Relaxed structures from a DFT study of an O vacancy near the interface of Al2O3 on Ga-terminated GaAs(001)

They can include metastable forms and reference structures, such as a clean host or a free molecule. Learned potentials proposed many of the starting structures, and made any amorphous part.

A periodic cell (Al56As48Ga56H2O94, charge +2), relaxed in r2SCAN:
256
Lattice="11.3358 0 0 0 11.3358 0 -0.0466 0.1965 31.2178" pbc="T T T"
O 1.835 4.089 0.242
Ga 8.799 8.6 0.16
Ga 2.675 8.895 0.3
Ga 0.211 11.259 0.324
Ga 5.452 0.564 0.424
Ga 8.258 3.07 0.523
Ga 2.95 2.849 0.904
Ga 5.947 5.533 0.873
As 1.4 7.145 1.443
As 9.987 4.436 1.503
As 7.177 7.396 1.625
As 9.964 10.041 1.712
As 4.237 10.159 1.695
As 1.418 1.34 1.906
As 7.069 1.531 1.886
As 4.344 4.35 2.101
Ga 0.063 8.548 3.038
Ga -0.003 2.962 3.058
Ga 8.58 5.796 3.056
Ga 2.746 5.869 3.123
Ga 5.66 8.705 3.102
Ga 8.548 0.055 3.2
Ga 2.857 0.05 3.319
Ga 5.765 2.919 3.447
As 9.922 1.572 4.522
As 1.383 4.376 4.51
As 9.957 7.197 4.503
As 4.234 7.26 4.493
As 7.206 4.442 4.607
As 1.402 9.936 4.58
As 7.079 10.03 4.576
As 4.247 1.5 4.689
Ga -0.004 0.105 5.938
Ga 5.659 5.825 5.939
Ga 2.793 2.972 6.003
Ga 8.545 2.955 6.018
Ga 11.322 5.766 5.974
Ga 2.836 8.594 6.016
Ga 8.511 8.585 5.963
Ga 5.684 0.094 6.065
As 9.916 10.031 7.349
As 1.387 1.514 7.379
As 7.098 1.551 7.403
As 4.249 4.394 7.351
As 9.93 4.365 7.413
As 1.403 7.18 7.389
As 7.069 7.199 7.379
As 4.236 10.012 7.417
Ga 2.806 0.098 8.82
Ga 8.51 0.102 8.791
Ga 11.31 2.919 8.821
Ga 5.64 2.961 8.801
Ga 2.831 5.781 8.801
Ga 8.469 5.761 8.811
Ga 5.654 8.603 8.829
Ga 11.321 8.62 8.805
As 4.23 1.522 10.195
As 9.892 1.499 10.23
As 1.405 4.35 10.165
As 7.048 4.356 10.234
As 4.215 7.207 10.227
As 9.875 7.205 10.188
As 1.393 10.021 10.245
As 7.085 10.037 10.185
Ga 5.663 0.097 11.604
Ga 2.776 2.924 11.587
Ga 8.429 2.878 11.647
Ga -0.014 5.777 11.557
Ga 5.631 5.801 11.642
Ga 8.461 8.616 11.627
Ga 11.312 0.105 11.675
Ga 2.801 8.602 11.699
As 9.913 4.332 12.922
As 4.164 4.356 12.957
As 4.277 10.049 13.045
As 1.394 1.549 13.058
As 7.008 1.471 13.104
As 1.343 7.138 13.051
As 7.003 7.268 13.05
As 9.892 9.99 13.058
Ga 8.495 5.768 14.244
Ga 2.893 0.167 14.434
Ga 5.494 2.952 14.403
Ga 11.28 2.996 14.441
Ga 2.78 5.703 14.446
Ga 11.313 8.592 14.498
Ga 8.44 11.325 14.5
Ga 5.556 8.617 14.603
As 6.992 4.45 15.568
As 9.865 1.508 15.796
As 9.832 7.054 15.816
As 1.582 9.974 15.765
As 1.355 4.325 15.95
As 4.006 7.191 15.888
As 4.118 1.651 15.978
As 7.092 9.962 16.084
Ga 0.208 0.192 16.949
Ga 8.204 2.899 16.886
Ga 5.621 5.818 17.038
Ga 5.8 0.394 17.207
Ga 0.145 5.982 17.311
Ga 8.204 8.026 17.338
Ga 2.365 2.714 17.577
Ga 2.627 8.563 17.654
O 6.963 1.789 17.879
O 6.662 7.162 17.945
O 0.885 7.683 17.893
H 5.036 4.761 18.05
O 1.271 1.236 18.166
O 11.137 10.414 18.407
O 8.662 3.715 18.453
O 4.283 8.36 18.647
O 4.764 11.205 18.665
Al 11.093 8.71 18.808
O 11.222 5.094 18.915
O 9.416 8.012 18.86
O 2.809 3.878 18.969
O 2.284 9.973 19.19
Al 7.509 2.444 19.49
Al 5.812 7.611 19.528
Al 1.083 11.283 19.522
Al 9.996 3.881 19.664
Al 3.978 9.735 19.757
Al 5.183 0.772 20.077
O 6.354 3.779 20.1
Al 4.362 4.03 20.053
Al 1.356 4.752 20.096
O 4.915 6.069 20.243
O 6.891 0.742 20.303
O 9.095 2.312 20.297
O 0.306 3.176 20.33
O 1.85 6.606 20.259
O 7.328 6.904 20.404
O 6.04 9.29 20.43
Al 8.864 7.69 20.57
O 11.298 8.614 20.595
O 4.316 2.207 20.67
Al 7.213 5.197 20.822
O 10.854 11.275 20.765
O 9.028 4.908 20.871
O 1.805 0.871 20.968
Al 3.436 6.707 20.999
O 8.708 9.36 21.127
O 3.043 4.646 21.223
O 3.766 8.458 21.163
Al 7.298 10.484 21.171
O 4.251 10.994 21.158
Al 9.693 1.119 21.327
Al 0.557 7.085 21.399
Al 0.852 2.198 21.638
Al 10.376 9.807 21.607
O 0.306 5.299 21.654
Al 3.334 1.146 21.768
O 9.871 7.148 22.044
O 8.53 0.237 22.215
Al 4.953 9.303 22.221
Al 9.985 5.279 22.382
O 10.721 1.843 22.597
O 6.773 5.236 22.564
O 2.124 2.725 22.791
O 6.418 10.343 22.821
O 3.506 6.538 22.886
Al 2.93 4.459 22.963
O 1.02 7.715 23.017
O 5.969 7.894 23.021
O 6.637 2.159 23.198
O 9.011 3.884 23.347
Al 5.356 6.202 23.267
O 3.893 0.805 23.416
O 10.689 9.704 23.375
Al 7.231 3.818 23.543
O 4.606 4.368 23.514
O 3.641 9.399 23.613
Al 7.579 0.344 23.699
Al 2.628 7.891 23.748
Al 10.608 7.658 23.81
Al 9.812 2.455 23.976
O 10.643 5.859 24.01
Al 5.245 1.647 24.116
Al 7.07 8.88 24.067
O 1.417 0.673 24.273
O 1.997 4.436 24.506
Al 3.002 10.877 24.472
Al 1.516 2.53 24.584
O 8.15 10.221 24.59
Al 0.293 10.684 24.56
O 8.73 7.837 24.666
O 8.666 1.433 24.809
O 11.143 3.059 24.929
O 5.27 6.235 25.046
O 6.272 0.549 25.111
O 1.68 9.735 25.14
O 6.783 4.13 25.257
Al 4.964 4.403 25.269
Al 10.894 4.783 25.328
O 4.553 2.636 25.36
O 2.321 7.181 25.469
Al 9.384 9.414 25.524
O 10.961 8.169 25.587
O 6.043 8.92 25.613
Al 2.222 5.443 25.932
O 10.478 10.833 25.919
O 3.922 11.332 25.96
Al 7.557 1.239 26.233
O 9.424 5.104 26.247
Al 1.277 8.424 26.241
O 2.012 2.269 26.343
Al 5.89 7.275 26.297
Al 9.006 7.064 26.44
Al 5.562 10.508 26.382
Al 3.711 1.699 26.557
O 3.733 4.792 26.572
O 0.644 5.192 26.707
Al 7.697 4.587 26.785
O 7.367 6.448 26.764
O 7.906 2.697 27.13
O 8.854 8.861 27.119
O 6.933 11.273 27.342
O 4.727 7.057 27.658
Al 10.495 11.087 27.679
Al 0.938 2.248 27.786
O 2.079 8.864 27.821
O 10.031 6.871 27.927
O 4.849 9.702 27.855
O 0.718 0.504 28.043
O 10.728 3.073 27.991
Al 10.473 5.128 28.036
O 4.438 1.94 28.069
Al 4.459 5.312 28.096
O 6.07 4.577 28.185
Al 3.739 8.351 28.278
O 9.134 0.645 28.4
Al 9.094 2.532 28.464
O 11.018 9.649 28.54
O 8.718 4.563 28.555
Al 9.699 8.432 28.735
Al 1.416 10.335 28.908
Al 7.618 10.989 28.956
O 1.971 2.825 29.105
O 3.209 5.411 29.244
O 3.031 11.335 29.275
Al 3.383 1.755 29.385
Al 7.229 4.164 29.407
Al 4.557 10.441 29.409
O 0.209 5.304 29.531
O 8.367 9.528 29.66
Al 1.819 4.533 29.778
O 8.044 2.603 29.954
O 3.811 8.869 29.997
O 6.053 11.211 30.007
H 10.847 0.982 30.427
O 9.91 7.644 30.461
O 1.256 10.113 30.703
O 4.111 2.006 30.972
O 6.936 4.64 31.053
Ga 11.014 6.233 31.097

A periodic cell (Al56As48Ga56H2O94), relaxed in r2SCAN:
256
Lattice="11.3358 0 0 0 11.3358 0 -0.0466 0.1965 31.2178" pbc="T T T"
O 1.944 4.192 0.173
Ga 8.682 8.537 0.224
Ga 2.646 8.891 0.34
Ga 0.196 11.283 0.343
Ga 5.438 0.573 0.442
Ga 8.178 3.121 0.524
Ga 3.033 2.99 0.95
As 9.947 4.429 1.533
As 1.387 7.123 1.464
As 7.011 7.226 1.475
As 9.946 10.037 1.688
As 4.233 10.156 1.708
As 1.448 1.418 1.85
As 7.057 1.541 1.9
As 4.532 4.52 1.931
Ga -0.001 2.979 3.042
Ga 8.467 5.854 2.959
Ga 0.042 8.552 3.023
Ga 5.727 8.641 3.006
Ga 2.833 5.794 3.054
Ga 8.546 0.055 3.174
Ga 2.842 0.094 3.283
Ga 5.704 3.013 3.361
As 9.918 1.581 4.506
As 1.398 4.393 4.489
As 9.917 7.185 4.462
As 4.237 7.272 4.457
As 7.068 10.02 4.54
As 7.194 4.455 4.58
As 1.396 9.96 4.551
As 4.254 1.535 4.651
Ga -0.009 0.117 5.909
Ga 5.654 5.84 5.893
Ga 11.314 5.786 5.919
Ga 8.509 8.591 5.919
Ga 5.681 0.106 6.004
Ga 2.792 2.98 5.968
Ga 8.535 2.981 5.976
Ga 2.845 8.606 5.963
As 4.248 4.407 7.332
As 9.911 10.037 7.331
As 1.387 1.524 7.365
As 7.096 1.559 7.373
As 9.932 4.378 7.389
As 1.401 7.196 7.356
As 7.066 7.207 7.36
As 4.239 10.028 7.389
Ga 2.809 0.106 8.789
Ga 8.505 0.114 8.758
Ga 11.308 2.933 8.791
Ga 5.641 2.971 8.766
Ga 2.827 5.795 8.764
Ga 8.469 5.772 8.778
Ga -0.013 8.629 8.771
Ga 5.653 8.615 8.794
As 1.406 4.362 10.149
As 4.232 1.532 10.179
As 9.891 1.508 10.215
As 7.051 4.362 10.217
As 4.214 7.218 10.21
As 9.878 7.213 10.173
As 1.395 10.029 10.23
As 7.085 10.047 10.171
Ga -0.014 5.786 11.538
Ga 5.664 0.108 11.584
Ga 2.779 2.934 11.566
Ga 8.431 2.887 11.628
Ga 5.633 5.809 11.616
Ga 8.464 8.625 11.604
Ga 11.313 0.114 11.653
Ga 2.803 8.61 11.678
As 9.918 4.338 12.918
As 4.167 4.363 12.949
As 1.397 1.556 13.049
As 1.345 7.144 13.044
As 7.009 7.274 13.039
As 4.279 10.058 13.037
As 7.012 1.477 13.098
As 9.894 9.996 13.052
Ga 8.5 5.775 14.236
Ga 2.895 0.174 14.427
Ga 5.498 2.958 14.395
Ga 11.287 3 14.435
Ga 2.784 5.71 14.436
Ga -0.021 8.597 14.491
Ga 8.444 11.331 14.493
Ga 5.562 8.624 14.587
As 6.999 4.456 15.566
As 9.872 1.512 15.8
As 9.836 7.057 15.821
As 1.584 9.98 15.768
As 4.011 7.2 15.879
As 4.12 1.658 15.98
As 1.363 4.328 15.955
As 7.095 9.965 16.085
Ga 8.209 2.904 16.888
Ga 0.214 0.194 16.96
Ga 5.622 5.825 17.031
Ga 5.801 0.397 17.209
Ga 0.151 5.979 17.321
Ga 8.206 8.027 17.344
Ga 2.37 2.719 17.592
Ga 2.632 8.567 17.654
O 6.97 1.79 17.88
O 0.892 7.68 17.907
H 5.033 4.774 18.042
O 6.662 7.164 17.951
O 1.273 1.238 18.182
O 11.144 10.409 18.416
O 8.668 3.713 18.46
O 4.282 8.36 18.646
O 4.764 11.212 18.668
Al 11.099 8.704 18.824
O 11.23 5.084 18.924
O 9.421 8.004 18.87
O 2.814 3.879 18.992
O 2.29 9.977 19.206
Al 7.512 2.437 19.495
Al 5.807 7.605 19.536
Al 1.085 11.283 19.541
Al 10.002 3.874 19.674
Al 3.988 9.73 19.767
Al 5.181 0.772 20.085
O 6.356 3.773 20.104
Al 4.356 4.031 20.088
Al 1.357 4.749 20.124
O 6.891 0.74 20.303
O 9.102 2.299 20.295
O 0.31 3.168 20.348
O 4.901 6.056 20.251
O 1.849 6.602 20.284
O 7.326 6.893 20.407
O 6.048 9.288 20.414
Al 8.862 7.68 20.58
O 11.303 8.609 20.608
O 4.316 2.205 20.687
Al 7.219 5.186 20.832
O 10.856 11.266 20.772
O 9.031 4.899 20.875
O 1.805 0.875 20.99
Al 3.433 6.702 21.031
O 8.71 9.351 21.13
O 3.786 8.45 21.164
Al 7.296 10.476 21.176
O 4.252 10.991 21.161
Al 9.696 1.112 21.339
O 3.037 4.639 21.261
Al 0.551 7.077 21.425
Al 10.377 9.8 21.621
Al 0.856 2.202 21.67
O 0.299 5.29 21.664
Al 3.339 1.138 21.787
O 9.871 7.136 22.049
O 8.525 0.227 22.213
Al 4.951 9.288 22.25
Al 9.98 5.264 22.4
O 10.718 1.835 22.607
O 6.775 5.225 22.566
O 2.117 2.732 22.826
O 6.416 10.333 22.819
O 3.502 6.54 22.909
Al 2.932 4.467 23.016
O 1.018 7.697 23.041
O 5.978 7.884 23.022
O 6.628 2.143 23.202
O 9.005 3.864 23.338
Al 5.36 6.19 23.288
O 3.897 0.788 23.427
O 10.7 9.698 23.377
O 4.616 4.37 23.535
Al 7.223 3.803 23.552
O 3.64 9.383 23.626
Al 7.582 0.329 23.708
Al 10.603 7.641 23.838
Al 2.615 7.875 23.81
Al 9.812 2.448 23.994
O 10.641 5.842 24.017
Al 5.25 1.623 24.143
Al 7.076 8.859 24.088
O 1.419 0.658 24.294
Al 3.001 10.866 24.493
Al 1.522 2.534 24.623
O 2.021 4.435 24.573
O 8.162 10.201 24.584
Al 0.298 10.663 24.58
O 8.734 7.823 24.671
O 8.674 1.406 24.806
O 11.146 3.063 24.93
O 6.284 0.525 25.117
O 5.287 6.239 25.05
O 1.685 9.7 25.143
O 6.791 4.123 25.252
Al 4.981 4.397 25.304
O 4.552 2.621 25.369
Al 10.902 4.785 25.357
O 2.314 7.155 25.515
Al 9.382 9.395 25.548
O 10.962 8.159 25.599
O 6.043 8.915 25.62
O 10.481 10.81 25.93
O 3.924 11.332 25.969
Al 2.252 5.415 26.057
O 9.415 5.106 26.248
Al 7.575 1.191 26.253
Al 5.888 7.27 26.317
Al 1.273 8.406 26.28
O 2.009 2.254 26.366
Al 5.543 10.483 26.421
Al 8.994 7.05 26.475
Al 3.713 1.701 26.586
O 3.802 4.78 26.603
O 0.626 5.177 26.741
Al 7.674 4.567 26.81
O 7.36 6.44 26.771
O 7.913 2.665 27.106
O 8.844 8.847 27.131
O 6.915 11.244 27.359
O 4.738 7.075 27.654
Al 10.488 11.057 27.698
Al 0.926 2.223 27.811
O 2.064 8.864 27.841
O 4.811 9.687 27.876
O 0.71 0.478 28.047
O 10.713 3.036 27.98
O 10.007 6.864 27.957
O 4.423 1.929 28.102
O 6.077 4.521 28.122
Al 10.427 5.114 28.062
Al 4.472 5.359 28.189
Al 3.712 8.307 28.329
O 9.115 0.614 28.372
Al 9.081 2.502 28.464
O 8.694 4.525 28.531
O 11.005 9.625 28.56
Al 9.671 8.423 28.794
O 2.899 5.567 28.895
Al 1.407 10.323 28.943
Al 7.595 10.976 28.987
O 1.955 2.829 29.113
O 3.007 11.341 29.291
Al 3.364 1.759 29.425
Al 7.206 4.112 29.399
Al 4.526 10.435 29.432
O 0.095 5.25 29.577
Al 1.75 4.57 29.715
O 8.345 9.518 29.681
O 8.037 2.548 29.936
O 3.761 8.883 30.02
O 6.03 11.2 30.015
H 10.841 0.978 30.414
O 9.87 7.637 30.501
O 1.237 10.119 30.73
O 4.115 2.017 30.989
O 6.958 4.617 31.023
Ga 5.464 5.947 31.08
Ga 10.959 6.221 31.142

A periodic cell (Al56As48Ga56H2O94, charge +1, net moment 1 μB), relaxed in r2SCAN:
256
Lattice="11.3358 0 0 0 11.3358 0 -0.0466 0.1965 31.2178" pbc="T T T"
O 1.843 4.108 0.239
Ga 8.745 8.568 0.203
Ga 5.682 5.739 0.345
Ga 2.665 8.887 0.323
Ga 0.214 11.272 0.338
Ga 5.443 0.57 0.438
Ga 8.199 3.12 0.535
Ga 2.99 2.918 0.949
As 9.971 4.431 1.522
As 1.398 7.131 1.457
As 7.132 7.309 1.588
As 9.966 10.039 1.701
As 4.242 10.15 1.703
As 1.441 1.367 1.892
As 7.068 1.533 1.892
As 4.451 4.432 2.015
Ga 8.539 5.819 3.02
Ga 0.058 8.548 3.035
Ga 0.004 2.965 3.05
Ga 2.798 5.824 3.087
Ga 5.705 8.672 3.059
Ga 8.556 0.053 3.186
Ga 2.859 0.062 3.309
Ga 5.746 2.965 3.403
As 9.924 1.575 4.517
As 1.397 4.381 4.5
As 9.949 7.188 4.492
As 4.241 7.263 4.475
As 7.206 4.447 4.597
As 1.405 9.942 4.571
As 7.082 10.026 4.561
As 4.259 1.517 4.67
Ga -0.001 0.109 5.925
Ga 5.661 5.83 5.917
Ga 8.517 8.586 5.943
Ga 5.688 0.099 6.037
Ga 2.798 2.973 5.984
Ga 8.543 2.966 6
Ga -0.007 5.773 5.951
Ga 2.847 8.594 5.993
As 4.253 4.398 7.342
As 9.919 10.033 7.343
As 1.392 1.517 7.372
As 7.102 1.553 7.392
As 9.936 4.37 7.402
As 1.41 7.184 7.378
As 7.072 7.201 7.37
As 4.244 10.017 7.404
Ga 2.812 0.099 8.804
Ga 8.512 0.105 8.777
Ga 11.313 2.923 8.806
Ga 5.644 2.964 8.784
Ga 2.835 5.784 8.786
Ga 8.473 5.764 8.794
Ga -0.009 8.621 8.789
Ga 5.658 8.607 8.812
As 4.234 1.525 10.187
As 9.895 1.502 10.224
As 1.409 4.353 10.158
As 7.053 4.357 10.226
As 4.219 7.21 10.22
As 9.88 7.207 10.181
As 1.398 10.023 10.238
As 7.088 10.04 10.179
Ga -0.012 5.779 11.547
Ga 5.666 0.1 11.594
Ga 2.78 2.926 11.577
Ga 8.433 2.88 11.637
Ga 5.636 5.802 11.63
Ga 8.465 8.618 11.616
Ga 11.315 0.107 11.664
Ga 2.804 8.603 11.688
As 9.916 4.333 12.92
As 4.167 4.358 12.953
As 1.346 7.139 13.047
As 7.008 7.269 13.046
As 4.28 10.051 13.042
As 7.011 1.472 13.1
As 1.397 1.55 13.054
As 9.895 9.991 13.055
Ga 8.498 5.769 14.24
Ga 2.895 0.168 14.429
Ga 5.497 2.952 14.399
Ga 11.283 2.996 14.437
Ga 2.782 5.704 14.44
Ga -0.022 8.592 14.494
Ga 8.442 11.326 14.496
Ga 5.559 8.618 14.595
As 6.995 4.451 15.568
As 9.867 1.508 15.797
As 9.832 7.054 15.818
As 1.582 9.975 15.766
As 4.009 7.192 15.884
As 4.119 1.652 15.979
As 1.358 4.325 15.951
As 7.093 9.963 16.085
Ga 8.205 2.899 16.887
Ga 0.209 0.191 16.951
Ga 5.621 5.819 17.036
Ga 5.799 0.393 17.209
Ga 0.146 5.979 17.314
Ga 8.203 8.026 17.34
Ga 2.366 2.714 17.58
Ga 2.629 8.562 17.651
O 6.965 1.788 17.881
O 6.662 7.161 17.949
O 0.887 7.68 17.9
H 5.033 4.767 18.051
O 1.27 1.235 18.171
O 11.138 10.41 18.41
O 8.662 3.713 18.457
O 4.282 8.36 18.648
O 4.762 11.207 18.668
Al 11.094 8.706 18.814
O 11.223 5.089 18.918
O 9.416 8.008 18.865
O 2.808 3.877 18.976
O 2.284 9.973 19.196
Al 7.508 2.441 19.492
Al 5.808 7.608 19.532
Al 1.082 11.282 19.527
Al 9.996 3.877 19.669
Al 3.979 9.733 19.762
Al 5.179 0.771 20.083
O 6.352 3.776 20.102
Al 4.356 4.029 20.064
Al 1.354 4.75 20.106
O 4.907 6.063 20.247
O 6.888 0.74 20.306
O 9.095 2.306 20.299
O 0.305 3.171 20.336
O 1.847 6.603 20.269
O 7.324 6.899 20.407
O 6.04 9.289 20.428
Al 8.86 7.686 20.575
O 11.297 8.611 20.6
O 4.313 2.206 20.678
Al 7.212 5.192 20.828
O 10.851 11.271 20.767
O 9.025 4.903 20.873
O 1.802 0.869 20.975
Al 3.432 6.706 21.011
O 8.706 9.357 21.129
O 3.037 4.641 21.235
O 3.769 8.455 21.165
Al 7.294 10.481 21.176
O 4.248 10.992 21.162
Al 9.689 1.114 21.333
Al 0.551 7.08 21.409
Al 0.849 2.195 21.648
Al 10.375 9.804 21.613
O 0.299 5.294 21.657
Al 3.332 1.144 21.779
O 9.867 7.143 22.047
O 8.524 0.233 22.218
Al 4.949 9.297 22.233
Al 9.979 5.272 22.39
O 10.716 1.839 22.601
O 6.769 5.23 22.567
O 2.122 2.718 22.8
O 6.414 10.338 22.823
O 3.502 6.538 22.893
Al 2.927 4.454 22.977
O 1.015 7.707 23.026
O 5.969 7.889 23.024
O 6.628 2.151 23.204
O 9.003 3.875 23.345
Al 5.353 6.197 23.276
O 3.892 0.795 23.423
O 10.691 9.701 23.375
O 4.604 4.367 23.52
Al 7.222 3.811 23.55
O 3.637 9.392 23.619
Al 7.576 0.335 23.707
Al 10.602 7.651 23.823
Al 2.619 7.885 23.768
Al 9.806 2.449 23.984
O 10.638 5.851 24.012
Al 5.243 1.633 24.132
Al 7.069 8.868 24.08
O 1.411 0.666 24.282
O 1.997 4.431 24.518
Al 2.998 10.872 24.484
Al 1.511 2.527 24.599
O 8.151 10.21 24.591
Al 0.289 10.674 24.571
O 8.726 7.829 24.673
O 8.665 1.419 24.811
O 11.138 3.06 24.929
O 5.269 6.235 25.049
O 6.273 0.537 25.119
O 1.679 9.722 25.144
O 6.779 4.127 25.258
Al 4.963 4.398 25.279
Al 10.884 4.782 25.341
O 4.546 2.629 25.365
O 2.312 7.171 25.48
Al 9.378 9.403 25.541
O 10.958 8.167 25.591
O 6.037 8.915 25.619
O 10.473 10.821 25.928
Al 2.219 5.432 25.957
O 3.919 11.332 25.968
Al 7.563 1.215 26.247
O 9.411 5.106 26.245
Al 5.88 7.27 26.309
Al 1.272 8.417 26.257
O 2.002 2.263 26.353
Al 5.551 10.497 26.403
Al 8.992 7.056 26.462
Al 3.703 1.701 26.573
O 3.74 4.786 26.57
O 0.632 5.188 26.714
Al 7.683 4.577 26.799
O 7.354 6.443 26.771
O 7.902 2.682 27.123
O 8.846 8.852 27.13
O 6.924 11.257 27.353
O 4.719 7.053 27.66
Al 10.488 11.071 27.692
Al 0.925 2.234 27.8
O 2.072 8.856 27.829
O 10.016 6.866 27.942
O 4.834 9.691 27.867
O 0.711 0.489 28.043
O 10.714 3.059 27.988
O 4.419 1.95 28.085
Al 10.449 5.121 28.053
Al 4.449 5.312 28.111
O 6.059 4.557 28.169
Al 3.728 8.333 28.304
O 9.122 0.631 28.393
Al 9.08 2.519 28.472
O 8.698 4.55 28.539
O 11.011 9.635 28.55
Al 9.684 8.425 28.771
Al 1.411 10.327 28.927
Al 7.606 10.979 28.976
O 1.95 2.814 29.117
O 3.106 5.436 29.149
O 3.022 11.335 29.276
Al 3.369 1.755 29.41
Al 7.213 4.147 29.41
Al 4.543 10.435 29.424
O 0.162 5.282 29.551
O 8.357 9.521 29.677
Al 1.78 4.527 29.776
O 8.038 2.588 29.953
O 3.787 8.874 30.007
O 6.041 11.206 30.011
H 10.859 0.982 30.423
O 9.892 7.638 30.484
O 1.253 10.113 30.717
O 4.107 2.008 30.985
O 6.943 4.645 31.04
Ga 10.991 6.225 31.125
